r2SCAN+rVV10 run on CsNa2PS4 (Pmn21) finished: decomposition energy ΔEd (compound minus competing phases) = 38 meV atom⁻¹
r2SCAN run on Sr2(PF6)2ClF (C2, #5) finished: decomposition energy ΔEd (compound minus competing phases) = 29 meV atom⁻¹
r2SCAN run on Ba3CaTi4O12 (Cm) finished: decomposition energy ΔEd (compound minus competing phases) = 24 meV atom⁻¹
r2SCAN+rVV10 run on LiSr2Sn3 (P6/mmm) finished: decomposition energy ΔEd (compound minus competing phases) = 36 meV atom⁻¹, density of states at the Fermi energy = 0.29 per eV per atom
r2SCAN+rVV10 run on NaAlSe2 (Fdd2) finished: decomposition energy ΔEd (compound minus competing phases) = -55 meV atom⁻¹
r2SCAN+rVV10 run on KNa2AgBr4 (I-4m2) finished: decomposition energy ΔEd (compound minus competing phases) = 44 meV atom⁻¹
r2SCAN run on Pr4O5Se (Cm, #8) finished: decomposition energy ΔEd (compound minus competing phases) = 102 meV atom⁻¹
r2SCAN run on HgGaF4 (P-1) finished: decomposition energy ΔEd (compound minus competing phases) = 37 meV atom⁻¹
r2SCAN+rVV10 run on KCd4As3 (P4/mmm) finished: decomposition energy ΔEd (compound minus competing phases) = 28 meV atom⁻¹
r2SCAN+D4 run on CdGeP2S6 (R3, #146) finished: decomposition energy ΔEd (compound minus competing phases) = 88 meV atom⁻¹
r2SCAN run on Bi2GaReO8 (Pm, #6) finished: decomposition energy ΔEd (compound minus competing phases) = 33 meV atom⁻¹
r2SCAN run on KNa(NO2)2 (C2/m, #12) finished: decomposition energy ΔEd (compound minus competing phases) = 44 meV atom⁻¹